{"compound": "LiAg4Cl7", "space_group": "#8", "method": "r2SCAN", "N_4d(EF) of Ag in states/(eV·Ag atom)": 0.71, "N_3p(EF) of Cl in states/(eV·Cl atom)": 0.54}